Calculations on Al3P2As (P3m1) with GGA-PBEsol yield a m_h* (harmonic average over directions) of 0.307 mₑ, a VRH shear modulus G of 43.59 GPa, an E_VRH of 111.0 GPa, an elastic tensor component C11 of 148.5 GPa and an elastic tensor component C12 of 52.97 GPa.